First-principles data

Q: What does transition-state theory on rev-vdW-DF2//r2SCAN+rVV10 (no better than guessing on published processes) give for the initial uptake of isopropoxodimethylaluminium after the inhibitor bis(dimethylamino)dimethylsilane (100 Pa; a full layer wherever it stays) on bare copper(111) versus amorphous SiO2, OH coverage 4.1 nm⁻² (precursor at 10 Pa) (remark: this method missed its lab check on sticking probabilities; first steps on ideal surfaces, not a film's selectivity; one patch of a glass that a learned potential made; the limits are for a further step that takes 1 s or no time; the reference surface relaxed to a lower form; the slab has a lower form; this approach missed its lab check on selectivity; uptake on Cu(111) may be too high; uptake on SiO2 is rough)?
A: The lower bound on the uptake rate on Cu(111) relative to that on SiO2 at 250 °C, as log10 is 2.2 and the upper limit of log10(R_Cu(111)/R_SiO2) for uptake at 250 °C is 3.4.